Calculated properties

amorphous InGaZnO4, O atom (bonded to 2 Ga and 1 Zn; 3.11 Å from the defect) at an O vacancy (charge +2; the missing O was bonded to 1 In, 1 Ga and 1 Zn; nearest metals Zn at 2.0 Å, Ga at 2.3 Å, In at 2.5 Å, Ga at 3.1 Å and Ga at 3.3 Å); DFT (r2SCAN) (remark: such values missed their lab check; a learned potential made the glass); ¹⁷O NMR quadrupolar coupling parameter C_Q: 5.76 MHz; quadrupolar asymmetry parameter η$_Q$: 0.60